alpha-calcium fluoride, vacancy-assisted diffusion of substitutional Al on Ca sites, path: the lowest for long-range travel, charge -1 by GGA-PBEsol (remark: a rival form or path lies close; not checked against measurements) → migration volume ΔVm = ∂Em/∂P 6.9 Å3, dE_m/dε for in-plane biaxial strain, (001) plane (ε > 0 in tension, min. over orientations) -105 meV/%, dE_m/dε for in-plane biaxial strain, (001) plane (ε > 0 in tension, max. over orientations) 36 meV/%, lowest (signed) strain coefficient of the migration energy among orientations, under uniaxial tension along [110] -80 meV/%, largest (most positive) strain coefficient of the migration energy among orientations, under uniaxial tension along [110] 99 meV/%
gaseous ScCp(SH), name: (cyclopentadienyl)(sulfanyl)scandium by ωB97M-V//ωB97X-D3(BJ) (remark: not checked against measurements) → ionization energy (adiabatic) 5.97 eV
tetragonal (P42/nmc) ZrO2 with Sr on 6.25% of the cation sites and Nb on 12.5% of the cation sites, stress-free, one quasi-random Zr26Nb4Sr2O64 cell by HSE06 (remark: not checked against measurements; the tetragonal cell is distorted, and is tetragonal only on average) → min(apc, bpc, cpc) 5.094 Å, middle pseudocubic lattice parameter 5.120 Å, longest pseudocubic lattice constant 5.339 Å
Sn in place of Zn at the 180° domain wall on (21-30) in wurtzite ZnO, an IDB* with a kink every 2½ cells, whose step moves those kinks, charge +2, one defect per 89 Å² of wall by r2SCAN+rVV10 (remark: not checked against measurements; uncorrected for its images' field, which can attract the wall) → binding energy of the defect to the domain wall, positive for attraction 0.303 eV, magnitude of the defect energy difference between the two domains 0.000 eV
interstitial H near the interface of SiO2 on the polar faces of Al0.25Ga0.75N, 3.6 Å into the amorphous SiO2 from interface 1, the metal face, (0001), of Al0.25Ga0.75N against SiO2, bonded to 1 O at charge +1, bonded to 1 Si at charge -1, Fermi level at the VBM of Al0.25Ga0.75N, against H2 molecules by r²SCAN (remark: one site in one model; its depth differs with its charge; not checked against measurements) → E_f (q = +1) -1.63 eV
diamond(100)-(2×1), with one H on each dimer atom, etch step (*C)2(*CH)CH + I(g) → (*C)2(*CH)C• + HI(g) (I• taking H), 1.01 nm² cell by rev-vdW-DF2//r2SCAN+rVV10 (remark: not checked against measurements; the gas has taken charge in one state, which semilocal DFT tends to put too low; without the halogen atom's spin-orbit coupling) → reactant adsorption energy before reaction (negative means binding) -0.62 eV
adsorbate-free Co(0001), N atom (bonded to N and C, and to 2 Co of the surface) of intact adsorbed benzotriazole, coverage 1.19 × 10¹⁴ cm⁻² by r2SCAN on r2SCAN+rVV10 geometries → Bader atomic charge q(N) in the electronic ground state -0.74 e, net Bader charge of the core-ionized nitrogen atom, core-hole charge included -0.87 e, ΔN_Bader of the adsorbate (core-hole state minus ground state, overestimates charge transfer) 0.90
MFM capacitor of tetragonal (P4mm) PbZr0.5Ti0.5O3 (001) with its TiC(001) top and bottom electrodes shorted, 16 cation planes thick, ending in (Zr,Ti)O2 below and PbO above, ordered alloy, rock-salt TiC strained to fit the film, abrupt single-domain model, polarized away from the top interface, at the interface that the polarization points toward by r2SCAN+rVV10 (remark: not checked against measurements; the electrode is strained by up to 7.7%) → areal density of contacts between zirconium in the film and titanium in the electrode 12.6 per nm², shortest distance from a film zirconium atom to an electrode titanium atom 3.09 Å, mean interfacial bond length between film Zr and electrode Ti 3.09 Å
chlorinated α-Al2O3(0001) surface with 5.1 nm⁻² terminal Cl and 5.1 nm⁻² bridging OH, surface Al atom (bonded to 3 O, H and Cl; 1.9 Å below the adsorbate-free surface's top heavy atom) beside the adsorbed product of the step O-H* + SiH2(NEt2)2 → O-SiH2(NEt2)* + HNEt2, coverage 0.73 × 10¹⁴ cm⁻² by PBEsol ΔSCF on r2SCAN+rVV10 geometries (remark: its lab check passed, but had no case like this; the product may have lower forms) → Al 2p3/2 core-level shift with respect to the substrate line 0.15 eV
In-Zn-O in the amorphous phase (In:Zn at. ratio 2:1), In atom (bonded to 5 O; 2.48 Å from the defect) at an O vacancy (charge +2; the missing O was bonded to 3 In and 1 Zn; nearest metals In at 2.3 Å, In at 2.5 Å, In at 2.6 Å, In at 2.8 Å and Zn at 2.9 Å) by r²SCAN (remark: not checked against measurements; a learned potential made the glass; includes a lasting rearrangement of the glass; without the cell's charged background, about 0.2 eV higher per unit of positive charge; with the core hole its sign may differ) → initial-state In 1s core-level shift (CLS) from the mean In binding energy in the defect-free film -0.08 eV, ΔEB(In 1s, initial state) with respect to the same site in the defect-free cell -0.33 eV
a single Cu adatom on Al(111) under 1.5% of biaxial compression by transition-state theory on r2SCAN+rVV10 (remark: not checked against measurements; the prefactor is assumed, and may be tenfold off) → Γex per path for adatom exchange with a surface atom at 25 °C 24 s⁻¹, Γex per path for adatom exchange with a surface atom at 100 °C 3800 s⁻¹, Γex per path for adatom exchange with a surface atom at 250 °C 1.3e+06 s⁻¹, Γex per path for adatom exchange with a surface atom at 400 °C 3.1e+07 s⁻¹
the reaction Co(iPr-amd)2* → Co(CH3CH(CH3)NC(CH3)NC(CH3)CH3)(iPr-amd)* + H* on Co/Si-terminated CoSi(100) precovered with 10.2 H per nm², 1.56 nm² cell, iPr-amd: N,N'-diisopropylacetamidinate by r2SCAN+rVV10//rev-vdW-DF2 (remark: the same calculation in rev-vdW-DF2 missed its lab check on clean surfaces' barriers; the energy of spin polarization is rev-vdW-DF2's; close to its periodic image, so may depend on the cell's size; the barrier may be far too high, as the path may not begin at the reactant's lowest pose; the slab's lower magnetic state isn't used; may be bound too weakly, as this method favours another spin) → activation energy from the adsorbed reactant 0.97 eV
In-Zn-O in the amorphous phase (In:Zn at. ratio 1:3), H atom (neighbours Zn at 1.75 Å (which has 3 O), Zn at 1.78 Å (3 O), Zn at 2.18 Å (3 O); nearest O at 2.90 and 2.92 Å) at an O vacancy holding one H (charge +1; as H on metal; the missing O was bonded to 4 Zn; nearest metals Zn at 1.9 Å, Zn at 2.0 Å, Zn at 2.1 Å, Zn at 2.7 Å and Zn at 3.4 Å) by HSE06 on r2SCAN geometries (remark: such values missed their lab check, which had only other elements; a learned potential made the glass; the sign means little, as η is near 1) → C_Q(²H) 0.034 MHz, electric-field-gradient (EFG) asymmetry η 0.95
Cl substituting for Co at the Σ9 (221)[1-10] symmetric tilt grain boundary of fluorite CoSi2, number of solute atoms per unit GB area = 0.79 nm⁻² by r²SCAN (remark: not checked against measurements; the solute's site lies off the boundary plane) → most-stable-site segregation energy, bulk CoSi2 same-site reference, negative when bound 0.02 eV
aqueous cleavage of the Si-Si bond of SiF-Si at a corner of a ten-atom cage cut from silicon and capped with H, as on a (111) face (a cluster model of silicon) by HF with H3O⁺, associative route in 1 M pre-associated etchant with 3 extra explicit solvent waters by ωB97M-V/SMD//B3LYP-D4 (remark: this method missed its lab check; the change with temperature is unreliable) → ΔG‡ at 80 °C (maximum rise in G from the reactants or any prior minimum) 131.0 kJ mol⁻¹, log10 of the pseudo-first-order Eyring rate constant per bond in s⁻¹ at 80 °C and 1 mol/L preassociated etchant -6.5
OH-terminated α-cristobalite SiO2(101), 4.9 single SiOH/nm², reaction O-H* + Ni(dmap)2 → O-Ni(dmap)* + Hdmap (first ligand exchange; dmap = 1-dimethylamino-2-propoxo), 1.63 nm² surface cell by RPBE//r2SCAN+rVV10 (remark: r2SCAN+rVV10 missed its lab check on barriers; a lower path may exist; a spin crossing wasn't calculated) → forward reaction barrier from the adsorbed state 0.81 eV, apparent activation energy (TS relative to the separated reactants) 0.58 eV, Eb,rev referenced to the adsorbed products 0.06 eV, overall activation energy, largest rise from any state to a later one, with desorption included 0.81 eV
initially clean Cu(110) with 5.6 N atoms added per nm², recoil ejection of N from the surface, outermost N atom with 4 N-Cu bonds to the surface, 5.747 eV recoil along the outward surface normal, 0.72 nm² cell, 0 K, single trajectory by r2SCAN molecular dynamics → spin moment inside the atomic spheres of the nitrogen at 6.21 fs 0.00 Bohr magnetons, spin moment inside the atomic spheres of the nitrogen at 13.36 fs 0.72 Bohr magnetons, spin moment inside the atomic spheres of the nitrogen at 21 fs 1.15 Bohr magnetons, spin moment inside the atomic spheres of the nitrogen at 34.05 fs 1.64 Bohr magnetons, spin moment inside the atomic spheres of the nitrogen at 50.71 fs 1.78 Bohr magnetons, spin moment inside the atomic spheres of the nitrogen at 73.17 fs 1.86 Bohr magnetons
reaction HMe-amd* → Me-amd* + H* on Al-terminated NiAl(100), HMe-amd: N,N'-dimethylacetamidine, Me-amd: N,N'-dimethylacetamidinate by rev-vdW-DF2 (remark: not checked against measurements) → energy of reaction with all species adsorbed separately -0.28 eV
clean rutile SnO2(110), ordered monolayer of the carboxylic acid C12H22O2 (R-COOH → RCOO* + H*, R = undec-10-enyl, H* on a surface anion), 3.11 × 10¹⁴ molecules/cm², 2 per cell by rev-vdW-DF2 (remark: not checked against measurements; sensitive to the slab's thickness) → ΔE_rxn per molecule (vs uncoated surface + gas, negative if favourable) -3.07 eV, reaction energy per unit area relative to the uncoated surface and gas-phase molecules (negative = favorable) -9.6 eV/nm²
reaction B(CF3)2(g) + e⁻ → B(CF3)(g) + CF3⁻(g) by CCSD(T)//ωB97X-D3(BJ) (remark: not checked against measurements) → 0 K thermochemical threshold energy 1.35 eV
C2H4(ads) → 2 CH2(ads) on RuAl(110) with Al/Ru termination by harmonic transition-state theory on rev-vdW-DF2 (remark: this method missed its lab check on barriers) → base-10 logarithm of the forward reaction rate constant in s⁻¹ at 200 °C 1.4, base-10 logarithm of the forward reaction rate constant in s⁻¹ at 300 °C 3.4, base-10 logarithm of the forward reaction rate constant in s⁻¹ at 400 °C 4.9, log10 of the reverse rate constant in s⁻¹ at 300 °C, per site at unit coverages 4.7, base-10 logarithm of the reactive sticking coefficient at 300 °C -1.4
Al2O3 on Si(001), Al atom (bonded to 5 O at 1.86 to 1.98 Å; 1.8 Å from the defect's centre; 4.8 Å into the amorphous Al2O3 from the interface) at an O vacancy (charge 0; 4.3 Å into the amorphous Al2O3 from the interface) in a stack by HSE06 ΔSCF (remark: atoms' shifts narrowly missed their lab check; one small model of the interface; the frozen core made Al's shifts 12% off in test molecules) → Al 2p binding energy shift relative to the average inside the defect-free amorphous Al2O3 -0.68 eV
β-phase Si3N4(0001) with surface densities of 6.0 nm⁻² for fluorine and 6.0 nm⁻² for NH, top Si atom (originally bonded to 3 N and 1 F) carrying 1 NH2 (the surface has 1 F fewer), 1.50 nm² surface cell by r2SCAN+rVV10 → atomic charge of Si from Bader analysis 3.23 e, total net charge on the ligands (Bader) -0.79 e, outward atomic displacement of Si 0.06 Å, minimum Si-surface bond length 1.70 Å, number of bonds still linking the Si atom to the surface 3
gaseous MoCl5(NiPr2), name: pentachloro(diisopropylamido)molybdenum by binary-encounter-Bethe (BEB) theory on G0W0 levels//ωB97X-D3(BJ) (remark: not checked against measurements; spin-contaminated) → total electron-impact ionization cross section Q_ion(10 eV) 0.0673 Å², total electron-impact ionization cross section Q_ion(12 eV) 1.34 Å², total electron-impact ionization cross section Q_ion(15 eV) 6.19 Å², total electron-impact ionization cross section Q_ion(20 eV) 16.2 Å², total electron-impact ionization cross section Q_ion(30 eV) 29.8 Å², total electron-impact ionization cross section Q_ion(50 eV) 40.4 Å²